{"formula": "IrRhNiAl3", "sg": "P3m1", "case": "neutral Rh vacancy, 36-atom cell", "xc": "HSE06", "DOS within ~0.4 eV of E_F [states/eV per atom]": 0.322}
{"formula": "MgZnTe2", "sg": "Pna21", "case": "(100) surface, 11.4 Å film", "xc": "vdW-DF3-opt2", "E_vac − E_CBM [eV]": 3.7}
{"formula": "Ru₄NiAl₅(110) surface", "sg": "P4/mmm", "case": "8.4 Å slab", "xc": "PBEsol", "surface energy γ [J/m²]": 2.4}
{"formula": "ZrFeSb(112̄0) surface", "sg": "P6₃mc", "case": "8.6 Å slab", "xc": "MS0", "calculated band-gap energy [eV]": 0.0}
{"formula": "B2 ruthenium aluminide", "sg": "Pm3̄m", "case": "Bi-for-Ru substitution (Bi_Ru), sublattice concentration 1/16", "xc": "r2SCAN+rVV10", "energy of substitution [eV]": 2.6}
{"formula": "Zr₂VC", "sg": "P6₃/mmc", "xc": "MACE-MPA-0 (machine-learned potential)", "lowest q = 0 optical phonon frequency ν_opt (minus sign if imaginary) [1/cm]": -56.15}
{"formula": "ZrRhCuIn", "case": "film, in (110) orientation,, roughly 9 Å in thickness, outermost Cu sites occupied by Co", "xc": "HSE12+SOC", "calculated band-gap energy [eV]": 0.0}
{"formula": "α-OsP4", "sg": "P21/c", "case": "neutral P vacancy (next to 2 Os and 2 P), 30-atom cell", "xc": "r²SCAN", "calculated ε(lowest unoccupied) − ε(highest occupied) [eV]": 0.016}